Compound	System	Theory	Result
gaseous Co(allyl)(CO)3	name: (allyl)tricarbonylcobalt	ωB97M-V//ωB97X-D3(BJ)	C 2p contribution to the orbital occupied by the extra electron in the rearranged anion 64 %; Co 3d contribution to the orbital occupied by the extra electron in the rearranged anion 22 %; C 2s contribution to the orbital occupied by the extra electron in the rearranged anion 7 %; RMS radius of the excess-electron orbital in the rearranged anion 2.1 Å
gaseous GeH2(C2H4)	name: (ethylene)dihydridogermanium	ωB97M-V//ωB97X-D3(BJ)	C 2p contribution to the orbital occupied by the extra electron in the rearranged anion 55 %; Ge 4p contribution to the orbital occupied by the extra electron in the rearranged anion 38 %; RMS radius of the excess-electron orbital in the rearranged anion 2.4 Å